Computed values

Crystal & Symmetry & System & Method & Result \\
\hline
Nb$_3$Mo$_2$ & I4/mmm, No. 139 & substitutional Fe impurity at the Mo site, 1-in-10 replacement & r2SCAN+SOC & density of states within about 0.4 eV of the Fermi level 0.696 states/eV per atom \\
Fe$_3$Pt$_2$Pd$_2$Ni$_3$ & P4mm, No. 99 & - & DFT (PBEsol) & density of states within about 0.4 eV of the Fermi level 1.061 states/eV per atom; spin polarisation near the Fermi level -45.60 %; largest spin moment on one atom 2.961 μB \\